Computed values

amorphous SiO2 with 4.1 OH groups per square nanometer, reaction O-H* + SiMe3(OEt) → O-SiMe2(OEt)* + CH4 (first ligand exchange), A = 1.45 nm² per surface cell / ωB97M-V//r²SCAN+rVV10 with a CCSD(T) cluster correction (remark: not checked against measurements; one patch of a glass that a learned potential made) / ΔE_ads before reaction (negative if bound) -1.10 eV / E(separated products) − E(separated reactants) -1.75 eV / pre-desorption reaction energy, from separated reactants to adsorbed products -1.90 eV / desorption energy E_des (gaseous product) 0.15 eV
Si(111):H (1 H per top Si), etch step (*Si)SiBr3 + H2O(g) → *SiH + SiBr3(OH)(g) (H2O breaking the last Si-Si back bond), simulation cell of 1.15 nm² / RPBE//r²SCAN+rVV10 (remark: not checked against measurements) / energy of adsorption before reaction (negative = favourable) 0.08 eV / net energy change from isolated reactants to isolated products -1.08 eV / energy change on forming the adsorbed products from the separated reactants -0.91 eV / desorption energy E_des of the volatile product -0.17 eV